Within r²SCAN+rVV10, the band of the twist of NH2 bonded to Hf and Si (the higher in wavenumber of 2 such; one mode per cell) at the reacting site after the step N-H* + N-HfCl3* → (N)2HfCl2* + HCl (earlier: HfCl4 binds at N-H and loses Cl as HCl) on β-Si3N4(0001) with 6.0 NH2/nm² and 6.0 NH/nm² (A_cell = 1.5 nm²) (remark: such values missed their lab check in r2SCAN+rVV10; the product may have lower forms) is found to have a harmonic vibrational wavenumber ν̃ of 939 1/cm and a ν̃_harm with H replaced by ²H of 742 1/cm.

The band of the bend of OH bonded to Hf and Si (the lower in wavenumber of 2 such; one mode per cell) at the reacting site before the step Hf-O-H* + TiCl4 → Hf-O-TiCl3* + HCl (earlier: HfCl4 binds at O-H and loses Cl as HCl, then H2O replaces the grafted group's Cl with OH, releasing HCl (three times)) on (101) surface of α-cristobalite SiO2 with 4.9 Q³ silanols/nm² (A_cell = 1.6 nm²) was studied in rev-vdW-DF2 (remark: such values missed their lab check in r2SCAN+rVV10; less sure, as it couples to atoms that were held), where its harmonic vibrational wavenumber ν̃ equals 498 1/cm.

Within rev-vdW-DF2, the band of the antisymmetric Si-C stretch of C bonded to four Si (mixed with the rock of SiH2 bonded to C and Cl; the higher in wavenumber of 2 such; one mode per cell) at the reacting site after the step SiH2Cl2(g) → SiH2Cl* + Cl* (at the two atoms of one dimer (bare Si and bare C)) on otherwise H-covered Si(001)-2×1 (2.4 nm² cell) (remark: the product may have lower forms) is found to have a harmonic vibrational wavenumber ν̃ of 617 1/cm.

The N–O complex (N_Ge–O_i) in germanium (Ge) (at the measured lattice, charge -1, C1 symmetry, local vibrational mode: the 3rd highest of 4) was studied in DFT-HSE06, where its harmonic frequency calculated in the 64-atom host supercell with one k-point equals 598 1/cm.

The band of the O-H stretch of OH bonded to Hf (one mode per cell) at the reacting site before the step O-H* + RuCp2 → O-Ru(C5H5)* + CpH on hydroxyl-terminated monoclinic HfO2(-111) with 2.3 terminal and 2.3 bridged OH per nm² (A_cell = 1.3 nm²) was studied in DFT-PBEsol (remark: such values missed their lab check in r2SCAN+rVV10), where its harmonic vibrational wavenumber ν̃ equals 3705 1/cm.

The band of the umbrella of CH3 bonded to Si (2 modes per cell) at the reacting site after the step O-H* + O-SiMe2(NMe2)* → (O)2SiMe2* + HNMe2 (earlier: SiMe2(NMe2)2 binds at O-H and loses NMe2 as HNMe2) on amorphous InGaZnO4 with 6.9 OH per nm² (1.2 nm² cell) was studied in DFT-PBEsol (remark: such values missed their lab check in r2SCAN+rVV10; one small patch, and a learned potential made the glass; the product may have lower forms), where its mean harmonic wavenumber weighted by IR intensity equals 1188 1/cm.

Within DFT-PBEsol, the band of the bend of SiH bonded to three Ir (the higher in wavenumber of 2 such; one mode per cell) at the reacting site after the step SiH2Cl* → SiH2* + Cl* (earlier: SiH2Cl2 dissociates at its bond to Cl) on Ir(111) with no preadsorbed species (A_cell = 1.0 nm²) (remark: such values missed their lab check in r2SCAN+rVV10; one H had left the Si atom beforehand, which the equation doesn't show; the product may have lower forms) is found to have a harmonic vibrational wavenumber ν̃ of 566 1/cm.

P on Te's site next to a vacancy of Cd in zinc-blende CdTe (space group F-43m) (charge -2, C3v symmetry, local vibrational mode: the highest of 2, 2-fold degenerate) was studied in RPBE at r²SCAN's lattice, where its harmonic frequency calculated in the 64-atom host supercell with one k-point equals 298 1/cm.